Computed values

formula, case, method, remark, initial-state Bader charge of Ru (no core hole) [e], "net Bader charge of the core-ionized ruthenium atom, core-hole charge included [e]"
clean (110)-oriented RuAl surface, "surface Ru atom (bonded to 6 Al and 4 Ru, and to Si and Cl of the adsorbate; 0.2 Å above the adsorbate-free surface's top heavy atom) beside reacted SiMe3Cl (split into C2H6Si (on Ru), CH3 (on Ru) and Cl (on Al and Ru)), at a coverage of 1.00/nm²", r2SCAN on r2SCAN+rVV10 geometries, other products may be lower, -1.61, -1.47